Compound, Case, Method, Remark, Result
amorphous indium gallium zinc oxide with an atomic ratio of In:Ga:Zn = 4:2:3, "O atom (bonded to 2 In and 1 Ga; 2.76 Å from the defect) at an O vacancy holding one H (charge -1; as H on metal; the missing O was bonded to 2 In and 1 Ga; nearest metals In at 1.9 Å, In at 2.1 Å, Ga at 2.9 Å, In at 3.1 Å and Ga at 3.2 Å)", HSE06 on r2SCAN geometries, "such values missed their lab check; a learned potential made the glass; it may ionize in a larger cell; metals trap two of the electrons, and in HSE06 such forms are almost never as stable as charge +1; includes a lasting rearrangement of the glass", quadrupole coupling C_Q of ¹⁷O 4.86 MHz
low-density a-InGaZnO4 (ρ = 5.53 g/cm³), "O atom (bonded to 3 In and 1 Zn; 3.28 Å from the defect) at an O vacancy (charge +2; the missing O was bonded to 2 Ga and 3 Zn; nearest metals Zn at 2.1 Å, Ga at 2.2 Å, Zn at 2.4 Å, Zn at 2.4 Å and Ga at 2.8 Å)", DFT (r2SCAN), such values missed their lab check; a learned potential made the glass; includes a lasting rearrangement of the glass, quadrupole coupling C_Q of ¹⁷O 1.57 MHz; field-gradient asymmetry η 0.53
amorphous indium gallium zinc oxide with an atomic ratio of In:Ga:Zn = 1:3:2, "O atom (bonded to 1 In, 1 Ga and 2 Zn; 3.97 Å from the defect) at an O vacancy (charge +2; the missing O was bonded to 1 In, 1 Ga and 1 Zn; nearest metals Zn at 2.4 Å, In at 2.9 Å, Ga at 3.2 Å, Ga at 3.3 Å and Ga at 3.4 Å)", LAK on r2SCAN geometries, such values missed their lab check; a learned potential made the glass, quadrupole coupling C_Q of ¹⁷O -2.10 MHz
amorphous indium zinc oxide with an atomic In:Zn ratio of 5:1, "O atom (bonded to 3 In and 1 Zn; to 4 In and 1 Zn without the defect; 2.93 Å from the defect) at interstitial H (charge -1; as a hydroxyl; nearest metals Zn at 2.4 Å, Zn at 2.5 Å, In at 2.7 Å, In at 2.7 Å and In at 3.5 Å)", DFT (r2SCAN), "such values missed their lab check; a learned potential made the glass; it may ionize in a larger cell; metals trap two of the electrons, and in HSE06 such forms are almost never as stable as charge +1; includes a lasting rearrangement of the glass; the sign means little, as η is near 1", quadrupole coupling C_Q of ¹⁷O 1.22 MHz; field-gradient asymmetry η 0.96
amorphous indium gallium zinc oxide with an atomic ratio of In:Ga:Zn = 1:1:2, "O atom (bonded to 1 In, 1 Ga and 1 Zn; 3.29 Å from the defect) at an O vacancy (charge 0; the missing O was bonded to 1 In, 1 Ga and 2 Zn; nearest metals In at 1.5 Å, Zn at 2.2 Å, Zn at 2.3 Å, Ga at 2.7 Å and Zn at 3.5 Å)", HSE06 on r2SCAN geometries, "such values missed their lab check; a learned potential made the glass; the sign means little, as η is near 1", quadrupole coupling C_Q of ¹⁷O -3.10 MHz
amorphous In-Ga oxide (In:Ga = 1:1), "O atom (bonded to 3 Ga; 2.69 Å from the defect) at an O vacancy holding one H (charge -1; as H on metal; the missing O was bonded to 1 In and 2 Ga; nearest metals Ga at 1.9 Å, Ga at 2.0 Å, In at 2.2 Å, In at 3.1 Å and Ga at 3.2 Å)", LAK on r2SCAN geometries, "such values missed their lab check; a learned potential made the glass; it may ionize in a larger cell; metals trap two of the electrons, and in HSE06 such forms are almost never as stable as charge +1", quadrupole coupling C_Q of ¹⁷O 5.65 MHz
amorphous indium gallium zinc oxide with an atomic ratio of In:Ga:Zn = 2:1:1, "O atom (bonded to 4 In at 2.07 to 2.39 Å), non-defective cell, melt-quench realization 2", HSE06 on r2SCAN geometries, such values missed their lab check; a learned potential made the glass, quadrupole coupling C_Q of ¹⁷O -4.48 MHz
amorphous indium gallium zinc oxide with an atomic ratio of In:Ga:Zn = 3:1:1, "O atom (bonded to 1 In, 1 Ga and 2 Zn; 2.34 Å from the defect) at an O vacancy holding two H (charge 0; as two H on metals; the missing O was bonded to 3 In and 1 Ga; nearest metals Ga at 1.8 Å, In at 2.3 Å, In at 2.7 Å, In at 2.7 Å and In at 3.4 Å)", LAK on r2SCAN geometries, such values missed their lab check; a learned potential made the glass, quadrupole coupling C_Q of ¹⁷O -2.01 MHz
amorphous indium zinc oxide with an atomic In:Zn ratio of 2:1, "O atom (neighbours Zn at 1.97 Å (which has 4 O), In at 2.20 Å (5 O), In at 2.27 Å (7 O), In at 2.37 Å (6 O); 2.76 Å from the defect) at an O vacancy (charge +2; the missing O was bonded to 3 In; nearest metals In at 2.1 Å, In at 2.6 Å, In at 3.4 Å, In at 3.5 Å and In at 3.5 Å)", LAK on r2SCAN geometries, such values missed their lab check; a learned potential made the glass, quadrupole coupling C_Q of ¹⁷O -2.78 MHz; field-gradient asymmetry η 0.24
amorphous indium zinc oxide with an atomic In:Zn ratio of 1:1, "O atom (bonded to 2 In and 2 Zn at 2.04 to 2.12 Å), non-defective cell, melt-quench realization 1", r2SCAN with semicore states, such values missed their lab check; a learned potential made the glass, quadrupole coupling C_Q of ¹⁷O -1.95 MHz
amorphous indium gallium zinc oxide with an atomic ratio of In:Ga:Zn = 5:1:6, "O atom (neighbours Zn at 1.95 Å (which has 5 O), Zn at 2.04 Å (5 O), In at 2.15 Å (5 O), In at 2.27 Å (5 O); 2.74 Å from the defect) at interstitial H (charge -1; as H on metal; nearest metals In at 1.8 Å, Zn at 2.2 Å, Zn at 2.5 Å, Zn at 3.2 Å and In at 3.3 Å)", LAK on r2SCAN geometries, such values missed their lab check; a learned potential made the glass; usually not the lowest form at this charge, quadrupole coupling C_Q of ¹⁷O -2.32 MHz; field-gradient asymmetry η 0.41
amorphous In-Ga-Zn oxide (In:Ga:Zn = 5:1:3), "O atom (bonded to 1 In, 1 Ga and 1 Zn at 1.84 to 2.18 Å), defect-free, quenched sample 4", DFT (r2SCAN), such values missed their lab check; a learned potential made the glass, quadrupole coupling C_Q of ¹⁷O 5.47 MHz; field-gradient asymmetry η 0.41